The etch step COF2(g) → COF (on 1 Si) + F (on 1 Si) (COF2 breaking its C-F bond) on bare Si(111)-(2×2) with adatoms and rest atoms (surface area of 1.54 nm² per cell) was studied in r²SCAN+rVV10 (remark: other bonds change too; the path starts from an adduct; the saddle covers only a later part of the step), where its ZPE correction to E_a, referenced to the start of the path equals -0.07 eV.
Within r²SCAN+rVV10, the reaction Al-O-H* + SiMe3(NMe2) → Al-O-SiMe3* + HNMe2 (next cycle's ligand exchange; following O-H* + AlMe3 → O-AlMe2* + CH4 and then O-AlMe2* + H2O → O-AlMe(OH)* + CH4 and then O-AlMe(OH)* + H2O → O-Al(OH)2* + CH4; the grafted Al is bonded to one O and one OH of the surface) on α-cristobalite SiO2(101) at a hydroxyl coverage of 4.9 nm⁻² (one OH per silanol Si) (in-plane supercell area of 1.63 nm²) (remark: the saddle covers only a later part of the step; the starting surface has a lower form) is found to have a change in zero-point energy from the adsorbed initial state to the transition state of 0.04 eV and a change in zero-point energy from the separated reactants to the transition state of 0.03 eV.
Within r²SCAN+rVV10, the reaction GeH2C4H9* → GeH3* + CH2C(CH3)2(g) (β-hydride elimination; the group's β H atom goes to the Ge atom that bore the alkyl) at the two atoms of one dimer (Ge-GeH2C4H9 and Ge-H) on otherwise H-covered Si(001)-2×1, with its top layer of Ge (in-plane supercell area of 2.36 nm²) is found to have a zero-point correction to the activation barrier of -0.20 eV and a zero-point correction to ΔE_rxn to the separated products of -0.20 eV.
The etch step (*NH)2(*O)Si(OH) + HF(g) + HF(g) → (*NH)2SiF(OH) + *OH + HF(g) (HF breaking the Si-O back bond, with a second HF as the proton's relay) on amorphous Si2N2O surface with 1.7 NH2/nm², 3.4 OH/nm² and 3.4 NH/nm² (Si site with initial bond lengths Si-O 1.62, 1.66 Å and Si-N 1.70, 1.73 Å, breaking the 1.66 Å bond, 1.18 nm² cell) was studied in r²SCAN+rVV10 (remark: one patch of a glass that a learned potential made; one site of one small amorphous model; the surface is metastable, as it has a lower form), where its ΔE_ZPE, adsorbed reactant to TS equals 0.04 eV, its ΔE_ZPE of the transition state vs. separated reactants equals 0.14 eV and its ΔE_ZPE (coadsorption of both molecules, before reaction) equals 0.10 eV.
The reaction BH2* → BH* + H* (decomposition of an adsorbed fragment; the group's H moves to a surface Si atom that is two bonds from its site) at two neighbouring atoms of a step's edge (Si-BH2 and bare Si) on 4H-polytype SiC, (000-1) surface with bilayer steps, remaining dangling bonds terminated by H (A = 2.62 nm² per surface cell) was studied in r²SCAN+rVV10, where its zero-point correction to the activation barrier equals -0.07 eV and its ZPE correction to the reaction energy equals -0.04 eV.
Within r²SCAN+rVV10, the reaction O-H* + O-SiCl3* → (O)2SiCl2* + HCl (later ligand exchange; following O-H* + SiCl4 → O-SiCl3* + HCl; the grafted Si is bonded to two O and one OH of the surface) on hydroxylated monoclinic HfO2(001), with 7.6 bridging OH per nm² (1.06 nm² cell) is found to have a zero-point correction to the activation barrier (from an intermediate) of -0.16 eV and a zero-point correction to ΔE_rxn to the separated products of -0.14 eV.
The reaction GeH3SiH3(g) → GeH3* + SiH3* (dissociative adsorption) at two bonded surface atoms (bare Ge and bare Ge) on otherwise H-terminated Ge(110) (A = 1.36 nm² per surface cell) was studied in r²SCAN+rVV10, where its change in activation energy on including ZPE, with the adsorbed state as the initial state equals -0.05 eV, its ΔE_ZPE of the TS with respect to the separated reactants equals -0.04 eV and its zero-point energy correction to the adsorption energy before reaction equals 0.01 eV.
Within r²SCAN+rVV10, the reaction N-AlMe(OiPr)* + N2H4 → N-Al(OiPr)(NHNH2)* + CH4 (co-reactant's ligand exchange; following N-H* + AlMe2(OiPr) → N-AlMe(OiPr)* + CH4; the grafted Al is bonded to one N and two NH2 of the surface) on β-Si3N4(0001) (NH2: 6.0/nm², NH: 6.0/nm²) (in-plane supercell area of 1.50 nm²) is found to have a change in zero-point energy from the adsorbed initial state to the transition state of -0.15 eV, a change in zero-point energy from the separated reactants to the transition state of -0.10 eV, a zero-point energy correction to the adsorption energy before reaction of 0.05 eV and a ΔZPVE from isolated reactants to isolated products of -0.03 eV.
Within r²SCAN+rVV10, the reaction O-H* + SiH2Cl2 → O-SiH2Cl* + HCl (first ligand exchange) on hydroxylated bixbyite In2O3(111) facet with bridging OH groups at a density of 3.4 per square nanometre (in-plane supercell area of 1.78 nm²) (remark: the saddle covers only part of the step) is found to have a change in zero-point energy from the adsorbed initial state to the transition state of 0.00 eV and a change in zero-point energy from the separated reactants to the transition state of 0.06 eV.